Computed values

Within r2SCAN+rVV10, TlCuPu$_2$Se$_4$ (Cmcm, orthorhombic) is found to have a DOS effective mass m$_d$* of the conduction band of 6.2 m₀, an effective density of states in the conduction band at 300 K of 3.9e+20 per cm³, a separation between the lowest conduction band and the next one of the same spin of 0.00 eV, an effective hole mass of 2.1 m₀, a hole DOS effective mass of 2.4 m₀ and an effective valence band density of states (300 K) of 9.3e+19 per cm³.

AuCu₄Er (F4̄3m) was studied in r2SCAN, where its plasma energy ħω_p equals 3.71 eV, its rms Fermi velocity ⟨v_F²⟩^(1/2) equals 3.69 ×10⁵ m/s and its product of resistivity and mean free path equals 15.5 ×10⁻¹⁶ Ω m².

Ba$_2$MgCl$_6$ (P2$_1$/c, monoclinic) was studied in r2SCAN+rVV10 shifted to the HSE06 gap, where its direct optical absorption onset E$_{onset}$ at 1 μm⁻¹ equals 7.07 eV, its calculated energy difference ΔE (absorption onset minus band gap) equals 0.08 eV, its direct optical absorption onset E$_{onset}$ at 10 μm⁻¹ equals 7.33 eV, its direct-transition absorption coefficient α(589 nm) equals 0.00 per μm and its ideal solar conversion efficiency of a 0.5 micron thick PV cell without phonon-assisted absorption equals 0.0 %.

BiGaTeO$_6$ (P-31c, trigonal) was studied in r2SCAN, where its mean Bader effective charge Q$_B$ of Bi equals 2.13 e, its mean Bader effective charge Q$_B$ of Ga equals 2.02 e, its mean Bader effective charge Q$_B$ of Te equals 3.42 e and its mean Bader effective charge Q$_B$ of O equals -1.26 e.